Calculated properties

Within DFT-r2SCAN, V_O + 2 H near the a-HfO₂/a-In₂O₃ interface (at a depth of 5.4 Å in amorphous HfO₂ from interface 1) (remark: one site in one model; a nearby site is lower; a lower state of another sort isn't counted; a lower structure may be missing; the passivant doesn't stay bonded at the defect; not checked against measurements) is found to have a binding energy relative to 2 separated H interstitials 5.4 Å deep in amorphous HfO₂ (positive for binding), with the Fermi level at the a-In₂O₃ VBM of -0.06 eV, a BE (positive if bound) vs. 2 separate interstitial H 5.4 Å into a-HfO₂, EF at the a-In₂O₃ gap centre of -0.06 eV and an interstitial-H binding energy (positive if bound) relative to 2 separate H_i 5.4 Å into amorphous HfO₂, Fermi energy at the a-In₂O₃ CBM of -0.06 eV.